compound & space group & theory & remark & mixing energy relative to TiCo and AlCo in the Pm-3m structure [meV/atom] \\
\hline
tetragonal TiAlCo2 & P4/mmm, tetragonal & DFT (PBEsol) & doubtful & -51.27 \\